Calculations on Cd4Bi (P-3m1) with DFT-r2SCAN yield a density of 8.890 g/cm³, a mean distance to the nearest neighbour of 3.081 Å, a lattice constant a of 3.401 Å, a lattice constant c of 12.28 Å and a mean distance from the Cd site to its 12 nearest neighbours of 3.250 Å. Calculations on tetragonal Al$_{5}$As$_{4}$Sb (I-4m2, No. 119) (uniaxial strain ε = +0.5% along [001]) with PBEsol+D3(BJ) yield a calculated smallest direct gap of 1.172 eV.